Crystal; Symmetry; Case; Method; Remark; Result
Ag1 Cu1 Zn2; Pmmn, no. 59; -; DFT (PBEsol); -; "density of states within about 0.4 eV of the Fermi level 0.285 states/eV per atom; shear modulus (Hill average) 28.97 GPa; Young's modulus (Hill average) 80.54 GPa; highest zone-centre vibration of the computed cell 216.1 cm⁻¹; Poisson's ratio (Hill average) 0.390; longitudinal speed of sound in a polycrystal 4.203 km/s"
Ag3 Al1 Au3 Ga2 Y3; Imm2, no. 44; -; vdW-DF-C09; -; density of states within about 0.4 eV of the Fermi level 0.384 states/eV per atom
Ni2 Si3 V1; P-4m2, no. 115; -; HSE06 hybrid DFT; -; "density of states within about 0.4 eV of the Fermi level 0.410 states/eV per atom; highest zone-centre vibration of the computed cell 398.0 cm⁻¹"
Ge1 Mg4 Mn4 Si3; I4mm, no. 107; -; r2SCAN meta-GGA; not the ground state; "density of states within about 0.4 eV of the Fermi level 0.516 states/eV per atom; spin polarisation near the Fermi level -15.00 %; largest spin moment on one atom 2.668 μB"
GeP2 (germanium diphosphide); Pa-3, no. 205; -; DFT-LDA; -; density of states within about 0.4 eV of the Fermi level 0.276 states/eV per atom
Al1 V1; Cmmm, no. 65; -; DFT (PBEsol); -; density of states within about 0.4 eV of the Fermi level 0.706 states/eV per atom
Al6 Fe4 Ir1 Ru1; I4/mmm, no. 139; -; r2SCAN meta-GGA; -; "density of states within about 0.4 eV of the Fermi level 0.562 states/eV per atom; spin polarisation near the Fermi level -48.79 %; largest spin moment on one atom 1.972 μB"
Cr1 N2 Ru1 Ta2; P4mm, no. 99; -; HSE06 hybrid DFT; -; "density of states within about 0.4 eV of the Fermi level 0.308 states/eV per atom; highest zone-centre vibration of the computed cell 639.0 cm⁻¹; energy of mixing from TaCrN and TaRuN in the P4/nmm structure 15.16 meV/atom"
MoSe2 (molybdenum(IV) selenide); Pa-3, no. 205; -; HSE06 hybrid DFT; -; "density of states within about 0.4 eV of the Fermi level 0.055 states/eV per atom; spin polarisation near the Fermi level -50.08 %; largest spin moment on one atom 2.142 μB"
Al1 Ca3 Mg2; P4/mmm, no. 123; -; mBEEF; -; density of states within about 0.4 eV of the Fermi level 0.637 states/eV per atom
Al3 Ni1 Pd2 Rh3 Zn3; Imm2, no. 44; -; HSE06 hybrid DFT; -; density of states within about 0.4 eV of the Fermi level 0.300 states/eV per atom
In3 Mg1 O1; Pm-3m, no. 221; -; r2SCAN meta-GGA; -; "density of states within about 0.4 eV of the Fermi level 0.454 states/eV per atom; highest zone-centre vibration of the computed cell 235.3 cm⁻¹"
TiMo3S2Se6; P3m1; -4.5% biaxial strain in the (0001) plane, other dimensions held; r2SCAN+D3(BJ); -; "density of states within about 0.4 eV of the Fermi level 0.182 states/eV per atom; energy relative to the unstrained cell 63.48 meV/atom; mean in-plane stress, positive in tension -11.95 GPa"
Pb2CGe; P3m1; -; r2SCAN+SOC; -; density of states within about 0.4 eV of the Fermi level 0.256 states/eV per atom
SrRh2Sn2; Fmmm; -; rev-vdW-DF2; -; density of states within about 0.4 eV of the Fermi level 0.482 states/eV per atom
PbSi2CGe2; Cm; -; r2SCAN meta-GGA; -; density of states within about 0.4 eV of the Fermi level 0.055 states/eV per atom
Ta2WSnTe8; P3m1; -; vdW-DF3-opt2; -; density of states within about 0.4 eV of the Fermi level 0.571 states/eV per atom
S1 Te1 W1; F-43m, no. 216; -; DFT-LDA; -; density of states within about 0.4 eV of the Fermi level 0.662 states/eV per atom
Cu6SiO8; F-43m; -; PBEsol+SOC; -; "density of states within about 0.4 eV of the Fermi level 0.554 states/eV per atom; largest spin moment on one atom 0.454 μB; largest orbital moment on one atom, in size 0.068 μB"
PtSn4; Ccce; -; optB88-vdW; -; density of states within about 0.4 eV of the Fermi level 0.369 states/eV per atom
Co2 Ta3 Ti1; Fmm2, no. 42; -; vdW-DF3-opt2; -; "density of states within about 0.4 eV of the Fermi level 1.031 states/eV per atom; energy of mixing from Ta2Co and Ti2Co in the I4/mcm structure 4.018 meV/atom"
AgPd3Al3; Imm2; -; DFT (PBEsol); -; "density of states within about 0.4 eV of the Fermi level 0.363 states/eV per atom; shear modulus (Hill average) 35.89 GPa; Young's modulus (Hill average) 99.10 GPa; highest zone-centre vibration of the computed cell 327.6 cm⁻¹; energy of mixing from Ag4Al3 and Pd4Al3 in the Immm structure -43.77 meV/atom; Poisson's ratio (Hill average) 0.381"
HfMoTiN3; P-3m1; -; HSE06 hybrid DFT; -; density of states within about 0.4 eV of the Fermi level 0.377 states/eV per atom
Ga7 Mg1 Sr2; C222, no. 21; -; optB86b-vdW; -; density of states within about 0.4 eV of the Fermi level 0.296 states/eV per atom